PbSnSe3, sheet
functional: LDA (VWN)
density of states N(E) averaged over approximately EF ± 0.2 eV: 0.375 states/eV per atom

CuRh in Pm-3m, no. 221
functional: r²SCAN
density of states N(E) averaged over approximately EF ± 0.2 eV: 0.758 states/eV per atom
⟨vF⟩: 4.456 10⁵ m/s
spin polarisation near the Fermi level: -65.71 %
largest single-site spin moment (m_max): 1.010 μB

Si2CGe in Pm, no. 6, under an applied pressure of 3 GPa
functional: SCAN
density of states N(E) averaged over approximately EF ± 0.2 eV: 0.057 states/eV per atom

Cs3NbAl2B3 in P-62m
functional: GGA-PBEsol
density of states N(E) averaged over approximately EF ± 0.2 eV: 0.981 states/eV per atom